{"formula": "W:MgZnO₂ (Pmc2₁) at [W] = 6.6×10²⁰ cm⁻³, i.e. 3.12% of the Mg sites", "case": "ordered alloy, neutral dopants (periodic supercell), pristine r2SCAN lattice, site symmetry C_s, spin-orbit coupling excluded", "xc": "r²SCAN", "remark": "not checked against measurements; another form is close in energy, and other methods may prefer it", "computed first moment of the majority-spin W d-derived in-gap band, measured from the VBM [eV]": 2.22, "computed E_d,min − E_V for the majority-spin W d level in the gap [eV]": 2.11, "computed majority-spin W d gap-level top, E − E_VBM [eV]": 2.33, "electron filling of the spin-majority W d-derived gap level [%]": 100, "tungsten share of the majority-spin W d band in the band gap [%]": 67}